An Ir dopant on a Ga site in beta-gallium sesquioxide in C2/m, no. 12 (octahedral Ga site, neutral, 1e20 defects/cm³, averaged over directions) was studied in r²SCAN + T-matrix and Boltzmann transport (remark: this method missed its lab check), where its lattice thermal conductivity at 200 K equals 26.5 W/(m K), its lattice thermal conductivity at 400 K equals 12.4 W/(m K) and its lattice thermal conductivity at 600 K equals 8.17 W/(m K).

Within r²SCAN molecular dynamics, one impact of a neutral 5 eV O atom on bare TiN(100) (incident along the normal, aimed at a point 0.1 Å from the highest Ti atom, on a line that passes 0.10 Å from Ti 0.2 Å below the top and 0.10 Å from N 2.2 Å below the top, slab at 0 K, depths below the host's highest atom, negative above it) (remark: the total energy wasn't well conserved; one trajectory, not a mean) is found to have a kinetic energy of the projectile (at 43.3 fs) of 3.21 eV.

Within r²SCAN, a Zn atom (bonded to 4 O; 3.31 Å from the defect) at an O vacancy (charge 0; the missing O was bonded to 1 Ga and 3 Zn; nearest metals Zn at 1.4 Å, Ga at 1.6 Å, Zn at 2.4 Å, Zn at 2.6 Å and Zn at 3.3 Å) in amorphous indium gallium zinc oxide with an atomic ratio of In:Ga:Zn = 1:3:6 (remark: not checked against measurements; a learned potential made the glass; includes a lasting rearrangement of the glass; with the core hole its sign may differ) is found to have an initial-state Zn 1s binding-energy shift (relative to its element's mean in the defect-free film) of 0.23 eV and an initial-state Zn 1s binding-energy shift (relative to the same atom without the defect) of -0.13 eV.

N₂H₄ on Rh(211) with 1.7 preadsorbed MeCp ligands per nm² (1.78 nm² cell) was studied in RPBE//rev-vdW-DF2 (remark: the same calculation in rev-vdW-DF2 missed its lab check on clean surfaces; the layer has a lower arrangement that the search missed; the clean surface's cell may differ in width), where its change in adsorption energy from the clean surface (positive if weaker) equals 0.18 eV.

Within GGA-PBEsol, an interstitial P atom in bixbyite diindium trioxide (charge +5) (remark: rough, as an atom is too loosely held to be harmonic) is found to have an on-site force constant of P (softest direction) of 49.6 eV/Å², an on-site force constant of P (intermediate direction) of 56.6 eV/Å² and an on-site force constant of P (stiffest direction) of 60.9 eV/Å².

a 4-atom Mg cluster on bare Si(100), with buckled dimers (p(2×2)) (lowest heaped or upright form) was studied in r²SCAN+rVV10 (remark: may include a change of the surface itself; an atom lies within the surface), where its shortest Mg-Mg distance within the cluster equals 2.88 Å, its shortest distance to a surface Si atom equals 2.68 Å, its net Bader charge on the cluster equals 3.50 e, its net Hirshfeld spin moment on the cluster equals 0.0 μB and its adhesion energy against the free cluster frozen in this shape (positive if bound) equals 5.46 eV.

A surface Hf atom (bonded to 6 O, and to N of the adsorbate; 1.9 Å below the adsorbate-free surface's top heavy atom) beside the adsorbed product of the step O-H* + Zr(NMe2)4 → O-Zr(NMe2)3* + HNMe2 on (-111)-oriented monoclinic HfO₂ with a hydroxylated surface holding 2.3 terminal OH, 2.3 bridged OH and 2.3 H₂O per square nanometre (coverage 0.76 per nm²) was studied in r²SCAN+rVV10 (remark: the product may have lower forms), where its shortest bond length Hf-O equals 2.03 Å, its longest bond length Hf-O equals 2.31 Å and its bond length Hf-N (to the adsorbate) equals 2.44 Å.

An O atom (neighbours Ga at 1.89 Å (which has 5 O), Zn at 1.97 Å (4 O), In at 2.04 Å (5 O)) in a-InGaZnO₄ at a low density of 4.75 g/cm³ (defect-free, quenched sample 7, 1 eV broadening, energy scale calibrated to ZnO's measured peak) was studied in r²SCAN with half a core hole (remark: not checked against measurements; a learned potential made the glass), where its peak cross-section of the O K-edge absorption (1st of 3 peaks) equals 0.98 Mb, its peak cross-section of the O K-edge absorption (2nd of 3 peaks) equals 1.00 Mb and its peak cross-section of the O K-edge absorption (3rd of 3 peaks) equals 0.60 Mb.